Calculated properties

AgCrS2 (R3m), (11-20) surface, 6.9 Å film; PBE; electron affinity: 4.69 eV
Ga2Al3Sb5 (C2), (100) surface, 19.4 Å film; HSE06@PBE; electron affinity: 3.91 eV
CaH4CdO4, neutral H vacancy (site 1 of 2) in a sheet, 20-atom cell; RPBE (remark: doubtful); electron affinity: 4.34 eV
ScSb3Se2Te4 (Pm), freestanding sheet, 1L; r2SCAN+rVV10 (remark: doubtful); electron affinity: 4.40 eV
CuPt-ordered InAlP2 (R3m), (11-20) surface, 6.1 Å film; PBE; electron affinity: 4.78 eV
PbZnS2 (Cm), (010)-oriented surface, d_slab = 7.5 Å; PBE (remark: doubtful: the cells may differ in a second way, such as a distortion that only some of them made, so their differences needn't come from the stated change); electron affinity: 3.11 eV
Pb3SeTe2 (I4/mmm), (110)-oriented surface, d_slab = 9.5 Å; PBE+rVV10L; electron affinity: 3.78 eV
ordered Sn0.5Ge0.5S (P21/m), freestanding sheet, 1L; HSE06@PBE; electron affinity: 3.61 eV
tetragonal silver indium selenide, (110)-oriented surface, d_slab = 8.6 Å; PBEsol; electron affinity: 4.56 eV
LiBeAs (P4/nmm), (100)-oriented surface, d_slab = 14.9 Å; HSE06; electron affinity: 2.65 eV
Ga5NP3As (Imm2), (100)-oriented surface, d_slab = 7.5 Å; r2SCAN0; electron affinity: 3.75 eV
2H-SiC (P63mc), (10-10) surface, 13.3 Å film, hydrogen-capped; PBE+D4; electron affinity: 2.35 eV
Mg3SSe2 (P3m1), (11-20) surface, 4.2 Å film; LDA; electron affinity: 3.37 eV
SnGeSSe3, freestanding sheet; r²SCAN (remark: doubtful); electron affinity: 5.52 eV
zinc metastannate (ZnSnO3) (C2/m), (001)-oriented surface, d_slab = 17.6 Å; PBEsol; electron affinity: 6.36 eV
ordered Hf0.5Ti0.5O2 (C2/m), (001)-oriented surface, d_slab = 6.5 Å; PBE; electron affinity: 3.34 eV